First-principles data

Within PBEsol, the (110) 180° domain wall in orthorhombic Pca21 Hf₀.₅Zr₀.₅O₂ (with the tetragonal pattern reversed and the polar layers in register, cations ordered in planes that alternate along c) (remark: not checked against measurements) is found to have a γ_DW of 159.8 mJ/m², a barrier for the whole domain wall to move one step, with oxygen crossing the cation plane of 50.5 mJ/m² and a polarization step across the DW, with oxygen crossing the cation plane of 134.1 μC/cm2.
the elementary step CH₂* → CH* + H* on the Si-terminated (011) surface of PtSi (axes b < a < c) was studied in harmonic transition-state theory on RPBE//rev-vdW-DF2 (remark: the surface itself rearranges), where its log10 of the reverse reaction rate per site in s⁻¹ at unit coverages and 300 °C equals 1.8.
Within optB88-vdW//rev-vdW-DF2, the reaction Ru(CF3C(O)CC(CF3)O)(hfac)* → Ru(hfac)* + CF3C(O)CC(CF3)O* on Ru(0001) (hfac: hexafluoroacetylacetonate) (remark: the same calculation in rev-vdW-DF2 missed its lab check; the barrier may be too low, as DFT didn't follow the whole path; DFT didn't follow the whole path) is found to have an activation barrier relative to the adsorbed reactant of 1.02 eV.
The reaction [C2H6N]* + Mo(PhEt)2 → [C2H6N]Mo(PhEt)* + PhEt (Mo(PhEt)2 = bis(ethylbenzene)molybdenum) at a full inhibitor layer of bis(dimethylamino)dimethylsilane (bound by SiMe2(NMe2)2 → SiC4H12N* + C2H6N*; 1.1 per nm²) on clean TiN(100) surface (1.78 nm² slab cell, gas phase at 10 Pa) was studied in transition-state theory on rev-vdW-DF2//r2SCAN+rVV10 (remark: not checked against measurements; from a constrained structure, not a true saddle; the true top may be higher; with estimated vibrations), where its decadic logarithm of the rate coefficient in s⁻¹ for reaction out of the adsorbed state at 250 °C equals -6.7.
An O-on-As substitution in zinc-blende aluminium arsenide was studied in DD-RSH-CAM (remark: a charge may not be stable; this method missed its lab check on levels), where its zero-phonon line for hole capture in charge state 0 equals 1.43 eV, its reorganization energy for hole capture by the q = 0 defect equals 0.50 eV, its avg. phonon energy (h⁺ capture at q = 0) equals 31 meV, its lower bound on the Huang–Rhys factor S for hole capture in charge state 0 equals 15.8, its crossing-point barrier for nonradiative multiphonon hole capture by the center in charge state 0 equals 0.44 eV and its E_em (radiative h⁺ capture, initial charge 0) equals 0.93 eV.
Within HISS, the •Si≡N3 defect near the interface of Si₃N₄ on polar-face GaN (5.1 Å into the amorphous Si3N4 from interface 2, the N face, (000-1), of GaN against Si3N4, total charge 0, reaction: Si• + HF → Si-F + H) (remark: one path at one site in one model; the start was held apart, and is no minimum; a higher saddle may be missing; more than one step, with one saddle converged; the path dips below its start; not checked against measurements) is found to have an energy barrier from the initial state to the transition state of 0.39 eV.
the aqueous equilibrium [Pb(HO2)(H2O)4]⁺ ⇌ [Pb(HO2)(OH)(H2O)2] + H2O + H⁺ (ligand, in any protonation state: peroxide) was studied in r2SCAN-D4/SMD//B3LYP-D4 with no outer waters and a literature proton hydration energy (remark: the same calculation in ωB97M-V/SMD missed its lab check; the method's mean absolute error on like measurements is 4.0 log units), where its pK_a at 25 °C equals 6.9.
Within r2SCAN, Al (Fm-3m) (under a constant hydrostatic tension of 2 GPa, in tension along [100], other stresses relaxed, stress and strain counted from the hydrostatic state) is found to have a length of the most stretched Al–Al bond at 12.5% tensile strain of 2.989 Å, a length of the most stretched Al–Al bond at 15% tensile strain of 3.023 Å and a length of the most stretched Al–Al bond at 17.5% tensile strain of 3.058 Å.